Calculated properties

IrB3 in P63/mmc, no. 194 / r²SCAN / net moment 0.00 μB/atom
W7Mo in R-3m, no. 166 / r²SCAN / net moment 0.00 μB/atom